Calculated properties

MnFe8Ni3 (Pmmm), at 10 GPa by OFR2 => electronic density of states near the Fermi level (within about 0.4 eV) 0.902 states/eV per atom, spin polarisation near the Fermi level -43.69 %, maximum local spin moment 3.190 μB
Ca2V3O8 (C2/m), biaxial ε∥ = +1.5%, (001) plane by HISS => maximum local spin moment 0.852 μB
HfTi4S10 (P-3m1), biaxial ε∥ = +1.5%, (0001) plane by rev-vdW-DF2 => elastic strain energy 4.196 meV atom⁻¹, mean in-plane normal stress in the tension-positive convention 2.366 GPa
KRbSn2O3 (R-3m) by DFT-HSE06 => strong-absorption onset (α = 10 μm⁻¹) 3.174 eV, refractive index at a wavelength of 193 nm 1.548, imaginary part of the refractive index at 193 nm 0.666
Ta2Pd (I4/mcm) by SOGGA => lowest optical phonon frequency at Γ (imaginary shown as negative) 68.11 cm-1
BaMgAu (P4/nmm) by DFT-PBEsol => mean atomic volume 28.7 Å3/atom
SrAg2BiF8 (P-1) by SevenNet-l3i5 (machine-learned potential) (remark: without LO-TO splitting) => highest optical phonon frequency at Γ 352 cm-1
Co6Cu2AgAl6 (Fmmm) by N12 => calculated energy band gap 0.00 eV
Gd2S2Te (P-3m1) by PET-OMat-S (machine-learned potential) (remark: without LO-TO splitting) => highest optical phonon frequency at Γ 259 cm-1
magnesium gallate (MgGa2O4) (Pnma) by SevenNet-0 (machine-learned potential) => incompressibility 169 GPa [measured: MgGa2O4 (spinel, Fd-3m): bulk modulus 192 GPa (single crystal, 298 K, derived from measured elastic stiffnesses)]
Hf2VS2Se4 (P-3m1), -0.8% axial strain in the [0001] direction by DFT-PBEsol => electronic density of states near the Fermi level (within about 0.2 eV) 0.241 states/eV per atom, spin polarisation near the Fermi level 75.36 %, maximum local spin moment 1.514 μB
GaAlSTeSe (P1), P1-type order, 36% pairs of dissimilar atoms by DFT-r2SCAN => mean atomic volume 26.7 Å3/atom